1. CuIr2Zr (space group P4/mmm), neutral carbon interstitial defect (C_i), 32-atom host supercell, chemical potentials taken from the elemental phases: rev-vdW-DF2 (remark: doubtful: it includes the strain energy of another functional's geometry) defect formation energy 0.3 eV
2. ordered Mg0.25Zn0.75Rh (space group R-3m), neutral zinc vacancy (VZn) (site 2 of 2), 32-atom host supercell, chemical potentials taken from the elemental phases: HSE06 (remark: doubtful: it includes the strain energy of another functional's geometry) defect formation energy 3.5 eV
3. Pt3La3P2 (space group Cmcm): r2SCAN+SOC (remark: doubtful: it includes the strain energy of another functional's geometry) ΔHf -1.4 eV/atom
4. In2Ti4C (space group I4_1/amd), (001) facet, film thickness 6.4 Å: PBEsol work function φ 3.9 eV